Calculated properties

[r2SCAN+rVV10] cristobalite-type aluminum orthophosphate [I4̄], biaxially strained by -3% in the (001) plane: ΔE vs. the undeformed cell = 3.631 meV per atom, mean in-plane stress (negative in compression) = -0.951 GPa
[PBEsol] trigonal ordered TaW₀.₅Mo₀.₅N₂ [P3m1]: density of states N(E) averaged over approximately EF ± 0.2 eV = 0.316 states/eV per atom, Voigt–Reuss–Hill shear modulus = 239.2 GPa, isotropic Young's modulus in the Voigt–Reuss–Hill (VRH) scheme = 591.7 GPa, second-order elastic constant C11 = 648.7 GPa, second-order elastic constant C12 = 213.1 GPa, second-order elastic constant C13 = 218.5 GPa
[LDA] orthorhombic Cu₅Ag₃ [Amm2] (remark: doubtful: it includes the strain energy of another functional's geometry): formation enthalpy = 0.13 eV atom⁻¹
[RS-DDH] BaMgHfSe4 [P4/nbm]: calculated Eg = 4.09 eV
[LAK] trigonal Al₃PBi₂ [P3m1]: calculated Eg = 0.00 eV
[PET-MAD-S 1.6 (machine-learned potential)] rhombohedral ordered Na₀.₅Li₀.₅SnF₃ [R3]: frequency of the lowest Γ-point optical mode (negative values denote imaginary frequencies) = 46.33 cm-1
[MS-PBEl] tetragonal Rh₅Pd [P4/mmm]: density of states N(E) averaged over approximately EF ± 0.2 eV = 1.375 states/eV per atom
[TM] tetragonal HfPt₂ [I4/mmm]: atomic volume = 16.8 Å3/atom
[MACE-MPA-0 (machine-learned potential)] triclinic Sc₂InAuO₆ [P1̄]: bulk elastic modulus = 130 GPa
[HISS] tetragonal Zr₃Pt₄P₄ [I4̄2m]: calculated Eg = 1.56 eV
[vdW-DF-cx] tetragonal ordered Hf₀.₅Zr₁.₅Au [P4mm]: calculated Eg = 0.00 eV
[GAM] YInH6 [R-3m]: atomic volume = 10.4 Å3/atom
[rev-vdW-DF2] tetragonal Sc₂AgGa [P4/mmm]: density of states N(E) averaged over approximately EF ± 0.2 eV = 0.987 states/eV per atom
[r2SCAN] YCoAl2 [Cmcm]: a-axis lattice constant = 4.011 angstrom, unit-cell edge length b = 10.10 angstrom, c-axis length = 6.965 angstrom, theoretical density = 4.750 g/cm^3, avg. NN distance rNN = 2.533 angstrom
[r2SCAN] hexagonal V₅MoN₆ [P6̄2m]: calculated Eg = 0.00 eV
[r2SCAN] rhombohedral CaB₂SiO₆ [R3̄], biaxially strained by -1% in the (112̄0) plane: c-axis length = 15.16 angstrom, theoretical density = 3.324 g/cm^3, avg. NN distance rNN = 1.510 angstrom, shortest Si–neighbor distance in the first coordination shell = 1.771 angstrom, maximum first-shell bond length around silicon = 1.792 angstrom, out-of-plane strain ε⊥ for the (112̄0) orientation = 0.522 %
[PBEsol] WGe5C6 [C222]: density of states N(E) averaged over approximately EF ± 0.4 eV = 0.321 states/eV per atom, Voigt–Reuss–Hill shear modulus = 105.8 GPa, isotropic Young's modulus in the Voigt–Reuss–Hill (VRH) scheme = 264.9 GPa, Poisson's ratio (Voigt–Reuss–Hill average) = 0.252, longitudinal sound speed in the polycrystalline material = 6.772 km s⁻¹, transverse acoustic velocity vT in polycrystalline form = 3.900 km s⁻¹
[r2SCAN] IrPdGe4 [P4/mmm]: density of states N(E) averaged over approximately EF ± 0.2 eV = 0.285 states/eV per atom
[HSE06] tetragonal Ba₂Cu₂CoO₂S₂ [I4/mmm], external pressure of 9 GPa: net magnetic moment μ = 0.30 μB per atom
[HSE06] monoclinic MgCu₂In₂S₅ [Cm], biaxially strained by +3% in the (010) plane: calculated smallest direct gap = 1.107 eV, ΔE vs. the undeformed cell = 13.72 meV per atom, mean in-plane stress (negative in compression) = 3.282 GPa
[GW (G0W0@PBE)] AlN [F-43m], +1% biaxial strain in the (001) plane: calculated Eg = 4.51 eV; vs experimental value: unstrained AlN (zinc blende, F-43m): band gap = 5.34 eV (indirect)
[PET-OMat-S (machine-learned potential)] trigonal BiGa₂Al₃As₆ [P3m1]: frequency of the lowest Γ-point optical mode (negative values denote imaginary frequencies) = 11.15 cm-1
[r2SCAN] orthorhombic Hf₃MoCN₃ [Amm2]: density of states N(E) averaged over approximately EF ± 0.2 eV = 0.300 states/eV per atom
[TM] α-PbO2-type germanium oxide [Pbcn], strained +5.4% in shear between [001] and [010] (remark: doubtful: the cell isn't fully relaxed): ΔE vs. the undeformed cell = 9.110 meV per atom, τ = 6.509 GPa